First-principles data

wurtzite GaN (P6_3mc, no. 186), complex formed by a missing N atom and a Cd substitutional on Ga, charge state +2; DFT (r2SCAN); Bader charge of N (mean over 3 atoms 2.6 Å from the defect's centre): -1.55 e; Bader charge of Ga (mean over 2 atoms 2.8 Å from the defect's centre): 1.47 e; Bader charge of Ga (one atom 2.9 Å from the defect's centre): 1.50 e; Bader charge of N (one atom 3.3 Å from the defect's centre): -1.58 e; Bader charge of N (mean over 2 atoms 3.4 Å from the defect's centre): -1.58 e; Bader charge of N (mean over 2 atoms 3.8 Å from the defect's centre): -1.60 e
β-Si3N4, complex formed by a Ge substitutional on Si and a Ge substitutional on Si, charge state -2; DFT (r2SCAN); Bader charge of N (one atom 1.0 Å from the defect's centre): -1.87 e; Bader charge of N (one atom 2.0 Å from the defect's centre): -2.15 e; Bader charge of N (one atom 2.6 Å from the defect's centre, the lower in value of 2 sorts there): -2.23 e; Bader charge of N (mean over 2 atoms 2.6 Å from the defect's centre, the higher in value of 2 sorts there): -2.15 e; Bader charge of Si (mean over 2 atoms 2.6 Å from the defect's centre): 3.10 e; Bader charge of N (one atom 3.1 Å from the defect's centre): -2.10 e